Calculated properties

Formula, Space group, System, Theory, Remark, Shortest distance from Cl to the nearest Cl [Å], Shortest distance from Cl to the nearest N [Å], Shortest distance from Cl to the nearest W [Å], Shortest distance from N to the nearest N [Å], Shortest distance from N to the nearest W [Å], Shortest distance from W to the nearest W [Å]
ditungsten nitride, No. 141, "random substitution of nitrogen by chlorine, 19% of N sites, equivalent to 6.2 per 100 total lattice sites", DFT-PBEsol, "the lattice partly rebuilt itself on relaxing; a cell changed shape, which a film might not allow; not fully relaxed", 2.55, 2.48, 2.27, 2.60, 1.95, 2.45